DFT results

With GGA-PBEsol, we obtain for Mg/Cu(110) (single adatom) (remark: the same calculation in r2SCAN+rVV10 missed its lab check on barriers) a hopping diffusion barrier in the easiest direction of 0.136 eV, a hopping diffusion barrier in the second easiest direction of 0.871 eV and a barrier for exchange with a surface atom of 0.331 eV.
Calculations on isolated W_ad on Rh(111) with a 1/4 ML C adlayer with GGA-PBEsol (remark: not checked against measurements; the search for paths was incomplete; the adatom is metastable, as it's lower once it enters or rearranges the surface; it may sink or react before it hops; the added element's arrangement is assumed) yield a hopping diffusion barrier in the easiest direction of 1.328 eV.